First-principles data

rMS-RPBEl gives Hf substituting for Sc (6-fold site) in Sc2CoSiGe (space group C2/m) (1 in 12) (remark: doubtful: it includes the strain energy of another functional's geometry) a ΔE_sub of 0.26 eV.
DFT-HSE06 predicts that the (100) surface plane of Nb3Si2 (space group P4/mbm) (thickness t = 13.4 Å) has a computed VBM–CBM gap of 0.00 eV.
DFT-PBEsol predicts that a neutral Y antisite on the Li site in LiYS2 (space group I4_1/amd) (supercell size: 32 atoms) (remark: doubtful: the moment doesn't fit the electron count, so bands are partly filled on this k-mesh) has a total spin moment per cell of 0.686 μB and a highest spin magnetic moment among all atomic sites of 0.074 μB.
DFT-PBEsol gives Gd3YO6 (space group R-3) a computed largest E_g near the Fermi energy of 3.093 eV and a computed energy gap between occupied and unoccupied states of 3.093 eV.